Simulation summary

Q: What does r2SCAN give for ScPdAgGa [F-43m]?
A: The Fermi-level DOS projected onto Sc 3d orbitals (per eV per Sc atom) is 0.84, the Fermi-level DOS projected onto Pd 4d orbitals (per eV per Pd atom) is 0.24, the Fermi-level DOS projected onto Ag 4d orbitals (per eV per Ag atom) is 0.090, the Fermi-level DOS projected onto Ga 4s orbitals (per eV per Ga atom) is 0.035 and the Fermi-level DOS projected onto Ga 4p orbitals (per eV per Ga atom) is 0.53.

Task: estimate the r²SCAN+rVV10 result for KEu2Cl6 [P-31m].
Answer: volume 32 Å³/atom

Q: What does r2SCAN give for HfZrAu [I4mm]?
A: The ε″ (interband, 3 eV) is 17 and the ε″ (interband, 5 eV) is 9.4.

Task: estimate the r²SCAN+rVV10 shifted to the HSE06 gap result for BeSe2O5 [P-1].
Answer: refractive index in the long-wavelength limit 1.84, high-frequency dielectric constant 3.39, n(589 nm) 1.88, long-wavelength refractive-index anisotropy 0.204, Δn(589 nm) 0.229 and Abbe coefficient 32

Q: What does r²SCAN with spin–orbit coupling give for Na2Al2SeS3 [C2]?
A: The Eg (r2SCAN+SOC) is 4.01 eV.

Task: estimate the r2SCAN result for CuTmSrSe3 [No. 63] (remark: 4f levels left out).
Answer: distance to the convex hull 0.0 meV atom⁻¹ and crystallographic density Dx 6.44 g/cm³

Q: What does r2SCAN give for SnZnIrCa [No. 36]?
A: The ρλ along the worst axis is 38.5 ×10⁻¹⁶ Ω m².

Task: estimate the r2SCAN result for Sr2PbV2O8 [R3m].
Answer: electron density-of-states effective mass 4.3 m₀, effective density of states for electrons at T = 300 K 2.3e+20 cm⁻³, splitting between the lowest and second-lowest conduction bands 0.22 eV, effective hole mass 2.6 m₀, DOS effective mass m*_DOS (holes) 8.1 m₀ and effective density of states at the valence band edge at 300 K 5.8e+20 cm⁻³